DFT results

A neutral zinc-on-germanium antisite (Zn_Ge) in Al3Ca3Ge2Zn in P-62m (27-atom cell, from the pure elements) was studied in WC (remark: doubtful: it includes the strain energy of another functional's geometry), where its formation energy equals 1.04 eV.